Computed values

crystal & symmetry & case & method & remark & result & experiment \\
\hline
BaPt$_{3}$(11$\bar{2}$0) surface & R$\bar{3}$m, #166 & t$_{film}$ = 9.1 Å & r2SCAN meta-GGA & - & WF 3.8 eV & - \\
chalcopyrite CuInSe2 & I-42d & - & TM & doubtful: it includes the strain energy of another functional's geometry & enthalpy of formation -0.3 eV atom⁻¹ & formation enthalpy = -200 kJ/mol \\
RuRh$_{5}$Al$_{6}$ & Immm, #71 & - & r2SCAN+D3(BJ)-ATM & - & enthalpy of formation -1.1 eV atom⁻¹ & - \\
Ti2IrPdCu2Al2 & P-4m2 & Au substituting for Pd, 1 in 4 & HSE06 hybrid DFT & - & DOS near E$_{F}$ (about ±0.4 eV) 0.372 states/eV per atom & - \\